First-principles data

gas-phase reaction NH3 + Si(CH3)(OSiH3)3 → CH4 + Si(NH2)(OSiH3)3, second reactant: a molecular model of a methyl; surface modeled: a low-k organosilicate
functional: ωB97M-V//ωB97X-D3(BJ)
Eckart tunneling correction factor for the highest transition state at 100 °C: 4
Eckart tunneling correction factor for the highest transition state at 200 °C: 2.2
Eckart tunneling correction factor for the highest transition state at 300 °C: 1.6
Eckart tunneling correction factor for the highest transition state at 400 °C: 1.4